{"compound": "LiMoO2", "space_group": "#2", "method": "strained cells' levels (r2SCAN, without spin-orbit coupling)", "electron deformation potential [eV]": 2.6}